Simulation summary

CdBeTe2 (Pna21); a search for surface states (r2SCAN+rVV10) (remark: may differ on a face or cut of like energy); calculated Eg(surface, semilocal): 2.31 eV
Ca15PbO16 (Im-3m); HSE06; formation enthalpy: -2.9 eV/atom